Sc8RuZn2 in #12 was studied in DFT-r2SCAN, where its bare plasma frequency ω_pl equals 1.82 eV, its root-mean-square Fermi velocity equals 2.22 ×10⁵ m/s, its λ × ρ_0 equals 35.2 ×10⁻¹⁶ Ω m², its ω_p,min equals 1.59 eV, its maximum plasma energy ħω_p equals 1.94 eV and its resistivity × MFP along the best axis equals 30.3 ×10⁻¹⁶ Ω m².

Within DFT-r2SCAN, TaV2Mn3 in #123 is found to have a bare plasma frequency ω_pl of 2.47 eV, a root-mean-square Fermi velocity of 2.87 ×10⁵ m/s, a λ × ρ_0 of 24.5 ×10⁻¹⁶ Ω m², an ω_p,min of 1.26 eV, a maximum plasma energy ħω_p of 2.89 eV and a resistivity × MFP along the best axis of 18.0 ×10⁻¹⁶ Ω m².

Within DFT-r2SCAN, Nb3NiRu2 in #65 is found to have a bare plasma frequency ω_pl of 2.79 eV, a root-mean-square Fermi velocity of 3.10 ×10⁵ m/s, a λ × ρ_0 of 21.2 ×10⁻¹⁶ Ω m², an ω_p,min of 2.14 eV, a maximum plasma energy ħω_p of 3.58 eV and a resistivity × MFP along the best axis of 13.6 ×10⁻¹⁶ Ω m².

Within r²SCAN+rVV10, HfInBi2 in #166 is found to have a bare plasma frequency ω_pl of 5.84 eV, a root-mean-square Fermi velocity of 10.4 ×10⁵ m/s, a λ × ρ_0 of 15.3 ×10⁻¹⁶ Ω m², an ω_p,min of 1.39 eV, a maximum plasma energy ħω_p of 7.09 eV and a resistivity × MFP along the best axis of 10.4 ×10⁻¹⁶ Ω m².

Within DFT-r2SCAN, La8Si5Bi in #82 is found to have a bare plasma frequency ω_pl of 1.34 eV, a root-mean-square Fermi velocity of 1.80 ×10⁵ m/s, a λ × ρ_0 of 55.2 ×10⁻¹⁶ Ω m², an ω_p,min of 0.91 eV, a maximum plasma energy ħω_p of 1.93 eV and a resistivity × MFP along the best axis of 29.3 ×10⁻¹⁶ Ω m².

Within DFT-r2SCAN, WCrMn in #74 is found to have a bare plasma frequency ω_pl of 2.65 eV, a root-mean-square Fermi velocity of 1.87 ×10⁵ m/s, a λ × ρ_0 of 14.2 ×10⁻¹⁶ Ω m², an ω_p,min of 2.49 eV, a maximum plasma energy ħω_p of 2.73 eV and a resistivity × MFP along the best axis of 13.7 ×10⁻¹⁶ Ω m².

Within r²SCAN+rVV10, Rb2Cu2VTe4 in #21 is found to have a bare plasma frequency ω_pl of 1.25 eV, a root-mean-square Fermi velocity of 2.53 ×10⁵ m/s, a λ × ρ_0 of 80.5 ×10⁻¹⁶ Ω m², an ω_p,min of 0.52 eV, a maximum plasma energy ħω_p of 1.54 eV and a resistivity × MFP along the best axis of 51.4 ×10⁻¹⁶ Ω m².

CaPt2Ga2 in #139 was studied in DFT-r2SCAN, where its bare plasma frequency ω_pl equals 4.67 eV, its root-mean-square Fermi velocity equals 6.79 ×10⁵ m/s, its λ × ρ_0 equals 16.2 ×10⁻¹⁶ Ω m², its ω_p,min equals 4.17 eV, its maximum plasma energy ħω_p equals 5.53 eV and its resistivity × MFP along the best axis equals 13.0 ×10⁻¹⁶ Ω m².

K3Rh2O6 in #148 was studied in DFT-r2SCAN, where its bare plasma frequency ω_pl equals 0.92 eV, its root-mean-square Fermi velocity equals 2.33 ×10⁵ m/s, its λ × ρ_0 equals 149 ×10⁻¹⁶ Ω m², its ω_p,min equals 0.10 eV, its maximum plasma energy ħω_p equals 1.59 eV and its resistivity × MFP along the best axis equals 50.5 ×10⁻¹⁶ Ω m².

HfAu8Zn2 in #12 was studied in DFT-r2SCAN, where its bare plasma frequency ω_pl equals 4.45 eV, its root-mean-square Fermi velocity equals 6.90 ×10⁵ m/s, its λ × ρ_0 equals 18.2 ×10⁻¹⁶ Ω m², its ω_p,min equals 3.84 eV, its maximum plasma energy ħω_p equals 4.79 eV and its resistivity × MFP along the best axis equals 15.5 ×10⁻¹⁶ Ω m².

Within DFT-r2SCAN, La2EuSi2 in #127 is found to have a bare plasma frequency ω_pl of 1.77 eV, a root-mean-square Fermi velocity of 2.25 ×10⁵ m/s, a λ × ρ_0 of 37.9 ×10⁻¹⁶ Ω m², an ω_p,min of 1.76 eV, a maximum plasma energy ħω_p of 1.79 eV and a resistivity × MFP along the best axis of 37.9 ×10⁻¹⁶ Ω m².

Within DFT-r2SCAN, MgZrPd2Al2 in #164 is found to have a bare plasma frequency ω_pl of 5.05 eV, a root-mean-square Fermi velocity of 5.43 ×10⁵ m/s, a λ × ρ_0 of 11.1 ×10⁻¹⁶ Ω m², an ω_p,min of 4.74 eV, a maximum plasma energy ħω_p of 5.61 eV and a resistivity × MFP along the best axis of 9.31 ×10⁻¹⁶ Ω m².